Calculated properties

* amorphous SiO2 slab with an areal density of 4.1 OH per nm², etch step (*O)2Si(OH)2 + HF(g) → (*O)SiF(OH)2 + *OH (HF breaking the Si-O back bond), 1.45 nm² cell, Si site starting with 1.60, 1.63, 1.64 and 1.64 Å bonds to O: RPBE//r²SCAN+rVV10 (remark: r2SCAN+rVV10 missed its lab check on barriers; one patch of a glass that a learned potential made; one site of one small amorphous model; the surface is metastable, as it has a lower form) energy barrier from the adsorbed state 1.14 eV, transition-state energy vs. reactants at infinite separation 0.98 eV
* H-covered Si0.5Ge0.5(100) surface (2×1, 1 H on each dimer atom), etch step (*Si)2SiF2 + HF(g) + H2O(g) → (*Si)SiF3 + *SiH + H2O(g) (HF breaking the Si-Si back bond, with H2O as the proton's relay; once the site has reacted with 1 HF), attack on the 2.35 Å bond of Si, initial distances to F, F, Si and Si of 1.60, 1.61, 2.34 and 2.35 Å respectively, 1.22 nm² slab cell: HSE06-D3(BJ)//r²SCAN+rVV10 with a ωB97M-V cluster correction (remark: r2SCAN+rVV10 missed its lab check on barriers; one random arrangement of the alloy) activation energy Ea with respect to the adsorbed reactant state 1.41 eV, relative TS energy (separated reactants = 0) 0.65 eV, reverse activation barrier with respect to the adsorbed final state 2.09 eV
* Si(001)-(2×1)-Cl surface with the in-plane lattice strained −3.0% from its unstrained value, reaction SiH4(g) + Cl* → H* + SiH3Cl(g) (exchange with a surface group; the two bonds swap partners) at a surface Si atom, 2.22 nm² supercell: ωB97M-V//r²SCAN+rVV10 with a CCSD(T) cluster correction (remark: not checked against measurements) energy barrier measured from the adsorbed state 1.82 eV, saddle-point energy relative to the separated reactants 1.69 eV, Eb,rev referenced to the adsorbed products 1.56 eV
* bare ruthenium(0001), reaction C5H14NSi* + NH3 → SiMe3(NMe2) + NH2* at a full inhibitor layer of (dimethylamino)trimethylsilane (bound by SiMe3(NMe2) → SiC5H14N* + ½ H2; 1.9 per nm²), surface cell area 1.57 nm²: RPBE//r²SCAN+rVV10 (remark: r2SCAN+rVV10 missed its lab check on layers' densities and losses) reaction barrier from the adsorbed state 1.49 eV, ETS − E(separated reactants) 1.55 eV, ΔEr for forming the adsorbed products from the non-interacting reactants -0.02 eV, ΔE, separated reactants → separated products -1.12 eV, desorption energy E_des of the gas-phase product -1.10 eV
* β-Si3N4(10-10) with 4.5 NH2 and 4.5 NH per nm², reaction N-H* + HfCl4 → N-HfCl3* + HCl (first ligand exchange), 1.32 nm² cell: RPBE//r²SCAN+rVV10 (remark: r2SCAN+rVV10 missed its lab check on barriers) energy barrier measured from the adsorbed state 0.51 eV, saddle-point energy relative to the separated reactants -0.29 eV, Eb,rev referenced to the adsorbed products 0.18 eV, overall kinetic barrier for reaction and desorption (largest cumulative climb between any state and a later one) 1.22 eV
* adsorbate-free amorphous Al2O3, reaction SiMe3(NMe2) → SiMe3* + NMe2* (SiMe3(NMe2) = (dimethylamino)trimethylsilane), surface cell area 1.11 nm²: rev-vdW-DF2//r²SCAN+rVV10 (remark: r2SCAN+rVV10 missed its lab check on barriers; one patch of a glass that a learned potential made) reaction barrier from the adsorbed state 0.43 eV, ETS − E(separated reactants) -1.33 eV
* hydrogen-terminated 4H-SiC (0001) with bilayer-height steps, reaction SiH2(g) + H* → SiH3* (insertion in a surface bond) at a surface C atom at a step's edge, 2.62 nm² supercell: RPBE//r²SCAN+rVV10 (remark: not checked against measurements; a barrierless path may exist) energy barrier measured from the adsorbed state 0.73 eV, reverse reaction barrier 2.55 eV, overall energy barrier (largest rise from any state to a later one) 0.90 eV
* HfF4(100) facet, ligand transfer F* + Ga(NMe2)3 → NMe2* + GaF(NMe2)2, which hands NMe2 to a top Hf atom (originally bonded to 6 F), 1.52 nm² supercell: RPBE//r²SCAN+rVV10 (remark: r2SCAN+rVV10 missed its lab check on barriers; a higher saddle may lie on the way; a lower path may exist) energy barrier from the adsorbed state 0.83 eV, transition-state energy vs. reactants at infinite separation 0.86 eV, reverse barrier height referenced to the adsorbed products 0.46 eV, overall barrier height with desorption, max(Ej − Ei) for state j after state i 0.86 eV
* amorphous SiO2 with one OH group per six Si atoms (Si36O75H6 model), reaction Si-OH + H2O → Si-OH + H2O of one molecule with one Si-OH bond, 3 typical bonds, averaged: PBE0-D3(BJ) on r²SCAN+rVV10 geometries (remark: barely checked against measurements; the glass is a bond-switching model; probably about 0.2 eV too low, to judge by coupled cluster on molecules; at some sites it includes the molecule's move from another atom, where it may react more easily) ETS − E(lowest state of the molecule beside the bond) 1.26 eV
* aminated monoclinic HfO2(001), with 3.8 bridging NH2 and 3.8 bridging OH per nm², reaction N-H* + HfCl4 → N-HfCl3* + HCl (first ligand exchange), 1.06 nm² supercell: rev-vdW-DF2//r²SCAN+rVV10 (remark: r2SCAN+rVV10 missed its lab check on barriers; other bonds change too) energy barrier measured from the adsorbed state 1.79 eV, saddle-point energy relative to the separated reactants -0.15 eV, Eb,rev referenced to the adsorbed products 0.07 eV, overall kinetic barrier for reaction and desorption (largest cumulative climb between any state and a later one) 1.98 eV
* bare NiSi(010) slab cut from the Pnma cell with b as its shortest edge, reaction H2 → H* + H*, surface cell area 1.13 nm²: rev-vdW-DF2//r²SCAN+rVV10 (remark: r2SCAN+rVV10 missed its lab check on barriers; the slab has a lower form) reaction barrier from the adsorbed state 0.42 eV, ETS − E(separated reactants) 0.24 eV